First-principles data

6H-silicon carbide (P63mc, hexagonal) by a calculation of effective masses (r²SCAN on HSE06's structure, without spin-orbit coupling) -> distance from the electrons' edge to the other spin's 0.00 eV, electrons' distance to the next band at their edge 0.22 eV, holes' least distance to the next band, among the states near their edge 0.00 eV, hole mass in the lightest direction 1.19 mₑ, hole mass in the heaviest direction 1.21 mₑ, distance from the holes' edge to the other spin's 0.00 eV [experiment: hole mass = 1 m_e (6H)]
aluminum antimonide (AlSb) by a calculation of effective masses (r²SCAN on HSE06's structure, without spin-orbit coupling) -> distance from the electrons' edge to the other spin's 0.00 eV, electrons' distance to the next band at their edge 0.41 eV, holes' least distance to the next band, among the states near their edge 0.00 eV, hole mass in the lightest direction 0.39 mₑ, hole mass in the heaviest direction 0.39 mₑ, distance from the holes' edge to the other spin's 0.00 eV [experiment: hole mass = 0.4 m_e (mean value)]
gallium(II) sulfide (GaS) (R3m, rhombohedral) by a calculation of effective masses (r²SCAN on HSE06+D3's structure, without spin-orbit coupling) -> distance from the electrons' edge to the other spin's 0.00 eV, electrons' distance to the next band at their edge 0.88 eV, holes' least distance to the next band, among the states near their edge 1.56 eV, hole mass in the lightest direction 0.19 mₑ, hole mass in the heaviest direction 1.95 mₑ, distance from the holes' edge to the other spin's 0.00 eV
Bi14 O24 W1 (P1, triclinic) by a calculation of effective masses (r²SCAN on HSE06's structure, without spin-orbit coupling) -> distance from the electrons' edge to the other spin's 0.00 eV, electrons' distance to the next band at their edge 0.44 eV, holes' least distance to the next band, among the states near their edge 0.02 eV, hole mass in the lightest direction 6.83 mₑ, hole mass in the heaviest direction 11.82 mₑ, distance from the holes' edge to the other spin's 0.00 eV
O19 Sr7 W4 (C2/m, monoclinic) by a calculation of effective masses (r²SCAN on HSE06's structure, without spin-orbit coupling) -> distance from the electrons' edge to the other spin's 0.00 eV, electrons' distance to the next band at their edge 0.09 eV, holes' least distance to the next band, among the states near their edge 0.00 eV, hole mass in the lightest direction 9.06 mₑ, hole mass in the heaviest direction 17.01 mₑ, distance from the holes' edge to the other spin's 0.00 eV
Lu2 Mg1 S4 (Fd-3m, cubic) by a calculation of effective masses (r²SCAN on HSE06's structure, without spin-orbit coupling) -> distance from the electrons' edge to the other spin's 0.00 eV, electrons' distance to the next band at their edge 0.43 eV, holes' least distance to the next band, among the states near their edge 0.00 eV, hole mass in the lightest direction 1.12 mₑ, hole mass in the heaviest direction 1.12 mₑ, distance from the holes' edge to the other spin's 0.00 eV
As1 In3 P2 (Cc, monoclinic) by a calculation of effective masses (r²SCAN on HSE06's structure, without spin-orbit coupling) -> distance from the electrons' edge to the other spin's 0.00 eV, electrons' distance to the next band at their edge 0.89 eV, holes' least distance to the next band, among the states near their edge 0.00 eV, hole mass in the lightest direction 0.42 mₑ, hole mass in the heaviest direction 0.51 mₑ, distance from the holes' edge to the other spin's 0.00 eV
ordered Ta0.5Nb0.5O2 (P21, monoclinic) by a calculation of effective masses (r²SCAN on HSE06's structure, without spin-orbit coupling) -> distance from the electrons' edge to the other spin's 0.00 eV, electrons' distance to the next band at their edge 0.00 eV, holes' least distance to the next band, among the states near their edge 0.13 eV, hole mass in the lightest direction 1.62 mₑ, hole mass in the heaviest direction 5.36 mₑ, distance from the holes' edge to the other spin's 0.00 eV